DFT results

compound & symmetry & theory & result \\
\hline
CN2O3Sc6 & C2/m & DFT-r2SCAN & interband ε_2 at 3 eV 3.8; interband ε_2 at 5 eV 4.6 \\
H4NTe2 & I-42m & r²SCAN+rVV10 & interband ε_2 at 0.5 eV 25; interband ε_2 at 0.75 eV 5.2; interband ε_2 at 1 eV 1.9; interband ε_2 at 1.25 eV 0.95; interband ε_2 at 1.5 eV 0.56; interband ε_2 at 2 eV 0.26 \\
MgPdRhSc & F-43m & DFT-r2SCAN & interband ε_2 at 3 eV 7.5; interband ε_2 at 5 eV 11 \\
AgAl2La2 & C2/m & DFT-r2SCAN & interband ε_2 at 3 eV 11; interband ε_2 at 5 eV 6.8 \\